Relaxed structures from a DFT study of C on N's site next to Mg on B's site in BN (P63/mmc); at the measured lattice

They can include metastable forms, forms that only their symmetry keeps from distorting, and reference structures, such as a clean host or a free molecule. Many lattices were held, and may come from another functional. Learned potentials proposed many of the starting structures, and made any amorphous part.

A supercell with the defect (47 B, 1 C, 1 Mg and 47 N atoms), relaxed in r2SCAN:
96
Lattice="7.512 0 6.661 -7.512 0 6.661 0 -8.6741 -6.661" pbc="T T T"
B 0.04 -7.202 -5.005
B -3.764 -7.945 -1.692
B -1.264 -7.943 -1.698
B 1.236 -7.944 -1.675
N -2.515 -7.223 -1.721
N -0.012 -7.222 -1.696
N 2.492 -7.222 -1.654
B -2.514 -5.777 -1.7
B -0.017 -5.776 -1.681
N -1.264 -5.053 -1.707
N 1.239 -5.054 -1.658
N -0.011 -2.885 -1.667
B 3.735 -7.951 -1.633
B 2.482 -5.779 -1.625
B 1.237 -3.609 -1.649
N -1.187 -8.028 1.499
B -2.413 -7.316 1.463
C -2.581 -5.863 1.457
B -3.732 -4.946 1.507
N -3.726 -7.969 1.584
N 1.302 -7.978 1.571
N -6.219 -7.921 1.642
N 3.782 -7.913 1.617
N 6.294 -7.907 1.638
B 0.057 -7.27 1.56
B -4.959 -7.209 1.609
B 2.527 -7.213 1.599
B 5.036 -7.2 1.641
N -4.966 -5.757 1.608
N 2.515 -5.772 1.601
B 1.226 -5.077 1.631
B 3.762 -5.052 1.647
N -3.744 -3.53 1.586
N -2.491 -1.361 1.584
N 0.025 -1.395 1.609
B -1.224 -0.673 1.613
B 1.278 -0.696 1.636
N 0.043 -5.879 1.675
N 5.028 -5.761 1.654
B -6.222 -5.04 1.659
N 1.232 -3.612 1.689
N 3.757 -3.612 1.67
B 2.491 -2.897 1.673
B -2.478 -2.795 1.68
B -0.025 -2.85 1.715
N 2.516 -1.445 1.667
N -1.282 -3.462 1.906
Mg -1.253 -5.107 2.923
B 1.249 -7.952 5.027
N 2.494 -7.223 4.994
B 2.502 -5.779 5.013
N 3.744 -5.053 4.965
B 3.746 -3.609 4.986
B 6.247 -3.611 4.983
N -5.019 -2.886 5.03
N 2.491 -2.885 5.013
N 4.996 -2.885 4.98
B -5.018 -1.44 5.008
B -2.516 -1.432 5.03
B -0.012 -1.432 5.03
B 2.49 -1.44 5
B 4.994 -1.443 5
N -3.766 -0.717 4.994
N -1.264 -0.717 4.998
N 1.239 -0.716 4.996
N 3.743 -0.717 4.997
N 6.249 -0.717 5.014
B -1.264 -7.955 5.07
N -2.517 -7.225 5.085
N -0.009 -7.225 5.087
B -2.543 -5.792 5.138
B 0.015 -5.792 5.138
N -3.77 -5.054 5.094
N -1.263 -5.055 5.063
N 1.243 -5.055 5.087
B -3.774 -3.604 5.083
B -1.264 -3.578 5.135
B 1.245 -3.604 5.072
N -2.517 -2.883 5.106
N -0.01 -2.883 5.103
N 0.034 -5.76 8.332
B -1.227 -5.049 8.343
N -1.235 -3.613 8.339
N 1.28 -3.602 8.318
B -2.497 -2.901 8.334
B 0.026 -2.899 8.331
B 2.521 -2.852 8.287
N -2.485 -1.465 8.308
N 0.035 -1.469 8.306
N 2.53 -1.42 8.292
B -1.216 -0.77 8.26
B -3.736 -0.74 8.303
B 1.283 -0.73 8.276
B 3.774 -0.674 8.264
B -0.011 -1.443 11.668
N 1.242 -0.718 11.665

A supercell with the defect (47 B, 1 C, 1 Mg and 47 N atoms), relaxed in HSE06:
96
Lattice="7.512 0 6.661 -7.512 0 6.661 0 -8.6741 -6.661" pbc="T T T"
B 0.038 -7.201 -5.005
B -3.761 -7.945 -1.681
B -1.261 -7.943 -1.685
B 1.238 -7.945 -1.669
N -2.512 -7.224 -1.703
N -0.009 -7.222 -1.684
N 2.494 -7.223 -1.652
B -2.511 -5.777 -1.686
B -0.014 -5.776 -1.67
N -1.262 -5.054 -1.693
N 1.242 -5.054 -1.653
N -0.009 -2.886 -1.663
B 3.738 -7.952 -1.634
B 2.484 -5.78 -1.626
B 1.24 -3.61 -1.646
N -1.187 -8.027 1.514
B -2.417 -7.327 1.48
C -2.606 -5.874 1.494
B -3.748 -4.942 1.503
N -3.728 -7.971 1.599
N 1.303 -7.978 1.577
N -6.22 -7.921 1.645
N 3.782 -7.912 1.619
N 6.293 -7.906 1.639
B 0.06 -7.266 1.574
B -4.962 -7.209 1.616
B 2.527 -7.212 1.603
B 5.035 -7.2 1.641
N -4.972 -5.756 1.611
N 2.518 -5.772 1.606
B 1.23 -5.081 1.638
B 3.763 -5.052 1.647
N -3.748 -3.528 1.564
N -2.493 -1.358 1.577
N 0.025 -1.393 1.608
B -1.225 -0.673 1.611
B 1.277 -0.696 1.639
N 0.047 -5.877 1.686
N 5.028 -5.76 1.653
B -6.227 -5.039 1.656
N 1.232 -3.612 1.689
N 3.756 -3.611 1.67
B 2.49 -2.898 1.675
B -2.48 -2.793 1.651
B -0.024 -2.848 1.697
N 2.514 -1.446 1.67
N -1.284 -3.463 1.85
Mg -1.238 -5.075 2.911
B 1.251 -7.952 5.03
N 2.497 -7.223 5.002
B 2.504 -5.78 5.017
N -1.26 -5.056 5.048
N 3.747 -5.054 4.978
B 3.748 -3.609 4.992
B 6.25 -3.611 4.991
N -5.016 -2.887 5.028
N 2.493 -2.886 5.012
N 4.999 -2.885 4.985
B -5.016 -1.441 5.01
B -2.514 -1.433 5.03
B -0.01 -1.432 5.028
B 2.492 -1.44 5
B 4.997 -1.443 5.002
N -6.267 -0.718 5.008
N -3.764 -0.717 4.999
N -1.261 -0.718 5.003
N 1.242 -0.717 4.998
N 3.745 -0.718 4.998
N 6.251 -0.717 5.014
B -1.262 -7.955 5.065
N -2.514 -7.225 5.077
N -0.007 -7.226 5.083
B -2.54 -5.793 5.123
B 0.018 -5.793 5.127
N -3.767 -5.055 5.084
N 1.246 -5.055 5.08
B -3.771 -3.605 5.075
B -1.262 -3.579 5.124
B 1.248 -3.605 5.064
N -2.514 -2.884 5.094
N -0.008 -2.884 5.09
N 0.031 -5.76 8.33
B -1.229 -5.048 8.339
N -1.236 -3.612 8.333
N 1.277 -3.601 8.31
B -2.498 -2.9 8.332
B 0.024 -2.898 8.325
B 2.518 -2.85 8.274
N -2.487 -1.464 8.31
N 0.034 -1.468 8.302
N 2.529 -1.419 8.283
B -1.217 -0.769 8.265
B -3.739 -0.742 8.31
B 1.282 -0.729 8.274
B 3.773 -0.673 8.26
B -0.009 -1.443 11.671

A supercell with the defect (47 B, 1 C, 1 Mg and 47 N atoms), relaxed in PBEsol:
96
Lattice="7.512 0 6.661 -7.512 0 6.661 0 -8.6741 -6.661" pbc="T T T"
B 0.047 -7.199 -5.02
B -3.769 -7.947 -1.695
B -1.27 -7.946 -1.703
B 1.231 -7.947 -1.675
N -2.52 -7.226 -1.73
N -0.017 -7.225 -1.701
B -2.519 -5.779 -1.704
B -0.022 -5.778 -1.691
N -1.269 -5.056 -1.718
N 1.234 -5.056 -1.661
N -0.017 -2.888 -1.67
B 3.73 -7.953 -1.625
N 2.486 -7.225 -1.65
B 2.477 -5.782 -1.621
B 1.232 -3.611 -1.65
B -2.409 -7.307 1.435
C -2.524 -5.846 1.379
N -1.187 -8.036 1.477
B 0.048 -7.276 1.525
B -3.698 -4.948 1.513
N -3.717 -7.967 1.558
N 1.299 -7.975 1.554
N -6.211 -7.917 1.625
N 3.781 -7.908 1.604
N 6.297 -7.902 1.628
B -4.947 -7.205 1.589
B 2.523 -7.21 1.581
B 5.037 -7.197 1.629
N 0.016 -5.875 1.627
N -4.943 -5.754 1.594
N 2.501 -5.768 1.585
N 5.027 -5.758 1.642
B 1.211 -5.068 1.609
B 3.757 -5.051 1.636
B -6.205 -5.042 1.648
N -3.73 -3.53 1.633
N -2.486 -1.358 1.599
N 0.028 -1.391 1.615
B -1.221 -0.669 1.617
B 1.282 -0.692 1.627
N 1.229 -3.608 1.694
N 3.755 -3.611 1.662
B 2.492 -2.895 1.669
B -2.472 -2.791 1.739
N 2.519 -1.443 1.661
B -0.023 -2.842 1.755
N -1.274 -3.452 2.006
Mg -1.271 -5.152 2.947
B 1.244 -7.954 5.031
N 2.488 -7.225 4.994
B 2.496 -5.781 5.015
N 3.738 -5.055 4.962
B 3.74 -3.611 4.987
B 6.242 -3.613 4.974
N -5.024 -2.888 5.036
N 2.486 -2.888 5.019
N 4.991 -2.887 4.979
B -5.024 -1.442 5.012
B -2.522 -1.435 5.038
B -0.018 -1.435 5.039
B 2.484 -1.442 5.006
B 4.989 -1.445 5.004
N -3.772 -0.719 4.996
N -1.269 -0.72 5.001
N 1.234 -0.719 5
N 3.738 -0.72 5.003
N 6.243 -0.719 5.02
B -1.269 -7.957 5.081
N -2.522 -7.227 5.096
N -0.015 -7.227 5.093
N -3.775 -5.056 5.108
N -1.268 -5.058 5.095
N 1.238 -5.056 5.095
B -3.779 -3.606 5.095
B -1.269 -3.581 5.15
B 1.24 -3.605 5.083
N -2.523 -2.885 5.121
N -0.015 -2.885 5.119
B -2.547 -5.793 5.162
B 0.009 -5.793 5.158
B -1.214 -0.775 8.249
N 0.044 -5.758 8.318
B -1.222 -5.05 8.333
N -1.231 -3.613 8.334
N 1.289 -3.603 8.318
B -2.494 -2.903 8.327
B 0.033 -2.902 8.328
B 2.531 -2.853 8.306
N -2.484 -1.468 8.298
N 0.04 -1.471 8.302
N 2.535 -1.418 8.3
B -3.731 -0.737 8.286
B 1.285 -0.73 8.271
B 3.777 -0.672 8.265
B -0.017 -1.445 11.67
N 1.237 -0.72 11.668

A supercell with the defect (47 B, 1 C, 1 Mg and 47 N atoms), relaxed in RPBE:
96
Lattice="7.512 0 6.661 -7.512 0 6.661 0 -8.6741 -6.661" pbc="T T T"
B 0.043 -7.2 -5.01
N -2.516 -7.226 -1.752
B -3.765 -7.947 -1.717
B -1.266 -7.945 -1.72
B 1.235 -7.946 -1.694
N -0.013 -7.224 -1.717
N 2.491 -7.223 -1.673
B -2.516 -5.778 -1.716
B -0.018 -5.777 -1.697
N -1.265 -5.055 -1.718
N 1.238 -5.055 -1.666
B 1.236 -3.61 -1.651
N -0.013 -2.887 -1.665
B 3.734 -7.953 -1.649
B 2.481 -5.781 -1.636
C -2.53 -5.848 1.346
B -2.413 -7.307 1.436
N -1.191 -8.035 1.492
B 0.044 -7.273 1.528
B -3.698 -4.949 1.517
N -3.72 -7.967 1.568
N 1.295 -7.974 1.568
N -6.215 -7.918 1.633
N 3.777 -7.909 1.613
N 6.294 -7.903 1.633
B -4.95 -7.206 1.599
B 2.52 -7.21 1.591
B 5.033 -7.198 1.637
N 0.005 -5.871 1.607
N -4.945 -5.755 1.606
N 2.496 -5.768 1.592
B 1.204 -5.067 1.606
B 3.752 -5.052 1.649
N -2.488 -1.361 1.598
N 0.024 -1.393 1.613
B -1.224 -0.67 1.617
B 1.278 -0.693 1.632
N 5.023 -5.758 1.656
B -6.207 -5.042 1.666
N 1.224 -3.609 1.696
N 3.751 -3.612 1.678
N -3.73 -3.533 1.652
B 2.487 -2.895 1.679
N 2.516 -1.443 1.672
B -2.47 -2.793 1.753
B -0.028 -2.844 1.763
N -1.276 -3.455 2.031
Mg -1.291 -5.175 2.942
N 3.742 -5.054 4.946
B 1.248 -7.953 5.01
N 2.492 -7.224 4.969
B 2.5 -5.78 4.997
B 3.744 -3.611 4.98
B 6.246 -3.612 4.979
N -5.02 -2.887 5.031
N 2.49 -2.887 5.013
N 4.995 -2.887 4.98
B -5.02 -1.441 5
B -2.518 -1.434 5.029
B -0.014 -1.434 5.031
B 2.488 -1.441 4.993
B 4.993 -1.444 4.995
N -3.768 -0.719 4.98
N -1.265 -0.719 4.988
N 1.238 -0.718 4.986
N 3.742 -0.719 4.985
N 6.247 -0.718 5.006
B -1.265 -7.956 5.06
N -2.518 -7.226 5.073
N -0.011 -7.226 5.073
B 0.014 -5.792 5.147
N -3.772 -5.055 5.098
N -1.264 -5.057 5.094
N 1.242 -5.055 5.087
B -3.775 -3.604 5.091
B -1.265 -3.58 5.148
B 1.243 -3.604 5.079
N -2.519 -2.883 5.123
N -0.011 -2.883 5.122
B -2.544 -5.792 5.153
N 0.041 -5.758 8.334
N 1.287 -3.603 8.343
B -2.498 -2.903 8.35
B 2.53 -2.854 8.329
N -2.487 -1.468 8.323
N 0.036 -1.47 8.334
N 2.532 -1.419 8.323
B -1.218 -0.775 8.275
B -3.735 -0.737 8.303
B 1.282 -0.73 8.296
B 3.774 -0.674 8.275
B -1.226 -5.05 8.351
N -1.234 -3.614 8.359
B 0.03 -2.903 8.356
B -0.012 -1.444 11.663
N 1.241 -0.719 11.653
